Cu2 Ga1 O4 Sc1 (P-3m1, #164), +0.75% (0001) biaxial strain | DFT (PBEsol) | lowest q = 0 optical phonon frequency ν_opt (minus sign if imaginary): 44.01 1/cm | lattice thermal conductivity at 300 K, averaged over x, y and z: 13.55 W m⁻¹ K⁻¹ | κ_L (⊥ c, 300 K): 10.71 W m⁻¹ K⁻¹ | phonon thermal conductivity along the c-axis at 300 K: 19.23 W m⁻¹ K⁻¹ | lattice thermal conductivity (κ_xx + κ_yy + κ_zz)/3 at 300 K with one isotope per element: 13.73 W m⁻¹ K⁻¹
Ge1 Si2 (P3m1, #156), uniaxial strain ∥ [0001]: +2.4% | r2SCAN meta-GGA | a-axis length: 3.882 angstrom | lattice parameter c: 9.765 angstrom | density: 3.357 g/cm^3 | average nearest-neighbour interatomic distance: 2.389 angstrom | minimum first-shell distance around Si: 2.380 angstrom | longest Si bond length in the first coordination shell: 2.444 angstrom
La1 Mg1 Pt2 Sc1 (F222, #22) | r2SCAN+SOC | volume: 21.9 Å3/atom
WC-type TaN | HSE06 hybrid DFT | DOS near E_F (about ±0.2 eV): 0.021 states/eV per atom
Ga2 N4 Si1 Zn1 (Pmm2, #25) | r2SCAN meta-GGA | volume: 10.9 Å3/atom
MoAgPt (I4mm) | r2SCAN meta-GGA | product of resistivity and electron mean free path along the c direction: 14.65 10⁻¹⁶ Ω m²
Ge2 La1 Pd1 Si1 (I4mm, #107) | MACE-MPA-0 (machine-learned potential) | K_0: 91 GPa
Sr2Ir2InSi (P4mm) | PET-OMat-S (machine-learned potential) (remark: without LO-TO splitting) | ω_max(Γ): 338 1/cm
H2 Se1 Sr2 (I4/mmm, #139) | DFT-LDA | volume: 19.0 Å3/atom
Pb5 S2 Sn1 Te4 (Pm, #6), -1.2% (100) biaxial strain | DFT-LDA | calculated direct gap E_g,dir: 0.350 eV
Al1 Ga1 In2 P2 Sb2 (Cm, #8), -2.4% (010) biaxial strain | DFT (PBEsol) (remark: without LO-TO splitting) | ω_max(Γ): 376 1/cm
Sn2Ge2S3Se (Cm), +1% biaxial strain in the (001) plane | DFT (PBEsol) | lowest q = 0 optical phonon frequency ν_opt (minus sign if imaginary): 53.54 1/cm
HfCuIn (P63mc) | r2SCAN meta-GGA | volume: 18.6 Å3/atom
Pt1 S6 Ti1 Zr1 (P3m1, #156) | HSE06+D3(BJ) | formation energy per atom: -1.31 eV/atom
Pt1 Si1 (C2/m, #12) | r2SCAN meta-GGA (remark: without LO-TO splitting) | ω_max(Γ): 358 1/cm
GaNbO4 (I-4m2) | MACE-MPA-0+D3(BJ) (machine-learned potential) | K_0: 171 GPa
B1 Cu3 Mg1 (Pm-3m, #221) | vdW-DF3-opt1 | K_0: 127 GPa
La2 Pd2 Sn1 (Immm, #71) | HSE06 hybrid DFT | formation energy per atom: -1.07 eV/atom
orthorhombic CuTe, +4.5% (001) biaxial strain | HSE06+D3(BJ) (remark: without LO-TO splitting) | ω_max(Γ): 187 1/cm
Al1 I6 In2 Rb1 (R3, #146) | PET-MAD-S 1.6 (machine-learned potential) | C11: 15.83 GPa | C12: 14.45 GPa | C13: 9.70 GPa | C33: 8.88 GPa | C44: 3.71 GPa
BeAg2GeTe3Se (P1) | HSE06 hybrid DFT | longest Ag bond length in the first coordination shell: 2.821 angstrom
Y2InTaO7 (Ama2) | DD-r2SCANH+SOC | calculated bandgap: 5.80 eV
Ba1 In3 Zn1 (I-4m2, #119) | DFT (PBEsol) | DOS near E_F (about ±0.2 eV): 0.372 states/eV per atom | C11: 62.75 GPa | C12: 25.41 GPa | C13: 37.60 GPa | C33: 70.07 GPa | C44: -5.49 GPa
Se3 Te1 Ti1 Zr1 (P3m1, #156) | rVV10 | C33: 43.72 GPa | C44: 12.77 GPa | Poisson's ratio (Voigt–Reuss–Hill average): 0.253
BaIn2Ga2 (I4/mmm), at 2 GPa | MS1 | DOS near E_F (about ±0.2 eV): 0.225 states/eV per atom
Si5C (P3m1), at 6 GPa | GFN1-xTB (tight binding) | volume: 17.3 Å3/atom
Au1 Cu1 Sc2 Te4 (I-42m, #121) | r2SCAN meta-GGA | volume: 31.7 Å3/atom
C1 N1 Ti4 (I-4m2, #119) | DFT (PBEsol) | formation energy per atom: -1.07 eV/atom
Ag2 Ga4 Hg1 Y2 Zn1 (C222, #21) | PET-OMat-S (machine-learned potential) | K_0: 76 GPa
Pt3 S1 Se1 Te4 (R3, #146) | SCAN+rVV10 | calculated bandgap: 0.00 eV
L21 Fe2MnGa (Fm-3m) | HSE06 hybrid DFT (remark: not the ground state) | calculated bandgap: 0.00 eV
Ca2 Mg1 N1 Sb1 (P4/mmm, #123) | DFT-LDA | lowest q = 0 optical phonon frequency ν_opt (minus sign if imaginary): 85.12 1/cm